Calculated properties

Crystal; Space group; System; Theory; Result
IrOsZr2Sb2; P-4m2; -; DFT-r2SCAN; "G-modulus 61 GPa; Young modulus 162 GPa"
Be5ZnTe6; P3m1; -; DFT-r2SCAN; net spin moment 0.00 μB/atom
AlLiB4; P6/mmm; spin-orbit: if heavy; DFT-r2SCAN; "logarithmic moment ω_log of the Eliashberg spectral function at the r2SCAN level, after any spin-orbit correction 61.7 meV; London magnetic penetration depth of the defect-free crystal (r2SCAN plus any SOC correction) 38 nm; clean-limit coherence length (r2SCAN, with any SOC correction) 54 nm; spread of the SC gap Δ(k) over the FS (r2SCAN, incl. any SOC correction) 125 %; r2SCAN λ⟨ω²⟩ with spin-orbit correction where applied 3275 meV²"
SnGeSe4; I-4; -; r2SCAN+rVV10; "ρ_calc 4.87 g/cm3; E_compound − E_competing phases 32 meV/atom; atomisation energy per atom 3.40 eV per atom"
MgNaCsBr3Cl; Pmc21; temperature: 300; Boltzmann equation in PET-MAD, on a structure that the potential relaxed and DFT didn't; "mean phonon thermal conductivity κph at room temperature from the Peierls-Boltzmann equation with a learned interatomic potential 0.52 W/m-K; maximum directional lattice thermal conductivity κ_lat at room temperature (BTE with MLIP force constants) 0.88 W/m-K; lowest principal lattice thermal conductivity (LTC) at room temperature from a phonon BTE calculation with a machine learning potential (MLP) 0.33 W/m-K; max-to-min anisotropy ratio of the phonon thermal conductivity at room temperature from BTE calculations with a machine-learned force field 2.65; directionally averaged lattice thermal conductivity κL of the isotopically pure crystal at room temperature from the phonon BTE with an ML potential 0.52 W/m-K; average phonon broadening relative to mode frequency at room temperature from the BTE with a machine-learning force field 7.81 %"
La2LiO3; Immm; -; isotropic Eliashberg theory in PBEsol; isotropic Eliashberg Tc 0.4 K
AlYGe; P63/mmc; -; DFT-r2SCAN; "G-modulus 49 GPa; Young modulus 123 GPa"
FeBiCs4O6; Amm2; -; r2SCAN+U; formation energy from the elements -1.53 eV per atom
Li4Al2Ti5Nb4O25; P1; -; DFT-HSE06; computed minimum direct energy gap 3.99 eV
Rh2CdS4; Fd-3m; -; DFT-r2SCAN; "G-modulus 38 GPa; Young modulus 103 GPa"
MgKHF2; P-3m1; -; r2SCAN+rVV10; "ρ_calc 2.73 g/cm3; E_compound − E_competing phases 9 meV/atom; atomisation energy per atom 3.90 eV per atom"
fergusonite lanthanum niobate; C2/c; -; DFT-r2SCAN; "G-modulus 39 GPa; Young modulus 104 GPa"